{"formula": "α-SnO", "sg": "P4/nmm", "case": "freestanding sheet, 2 layers", "measured": "SnO (P4/nmm): ionisation energy = 4.65 eV (film, p-type, measured in air, photoelectron spectroscopy in air)", "xc": "PBE+rVV10L", "valence band maximum below the vacuum level [eV]": 4.6}
{"formula": "LaTaO4", "sg": "Cmc21", "case": "(010) surface, 7.5 Å film", "xc": "PBE", "valence band maximum below the vacuum level [eV]": 6.3}
{"formula": "BiSbSeTe₂", "sg": "R3m", "case": "freestanding sheet, 1 layer", "xc": "HSE06", "remark": "doubtful", "valence band maximum below the vacuum level [eV]": 5.9}
{"formula": "YAlN2", "sg": "P3m1", "case": "(11-20) surface, 6.9 Å film", "xc": "PBEsol", "valence band maximum below the vacuum level [eV]": 4.0}
{"formula": "Mg3Zn2CdTe6", "sg": "P31m", "case": "(10-10) surface, 20.1 Å film", "xc": "WC", "valence band maximum below the vacuum level [eV]": 5.5}
{"formula": "InGaSe₂", "sg": "P3m1", "case": "freestanding sheet, 4 layers", "xc": "LDA", "remark": "doubtful", "valence band maximum below the vacuum level [eV]": 5.7}
{"formula": "Ga₂SeS (110) surface", "sg": "Pmn2₁", "case": "10.4 Å film", "xc": "PBEsol", "valence band maximum below the vacuum level [eV]": 5.7}
{"formula": "Al₅InTe₃Se₃", "case": "freestanding sheet", "xc": "PBEsol", "remark": "doubtful", "valence band maximum below the vacuum level [eV]": 5.7}
{"formula": "ferroelectric orthorhombic HfO₂ (100) surface", "case": "7.8 Å film", "xc": "PBEsol", "valence band maximum below the vacuum level [eV]": 7.2}
{"formula": "WSSe", "sg": "R3m", "case": "freestanding sheet, 3 layers", "xc": "HSE06@PBE", "remark": "doubtful", "valence band maximum below the vacuum level [eV]": 5.8}
{"formula": "InTe", "case": "freestanding sheet", "xc": "PBE", "valence band maximum below the vacuum level [eV]": 5.5}
{"formula": "Ga2AlAsSb2", "sg": "P3m1", "case": "(11-20) surface, 4.3 Å film", "xc": "vdW-DF-cx", "valence band maximum below the vacuum level [eV]": 5.2}